- ε-FeSi-type nickel monosilicide (001) surface, film thickness 11.2 Å: PBE (remark: doubtful: it includes the strain energy of another functional's geometry) surface energy 0.9 J/m²
- Fe2Ni3 (001) surface [Immm, orthorhombic], film thickness 19.0 Å: PBE surface energy 2.3 J/m²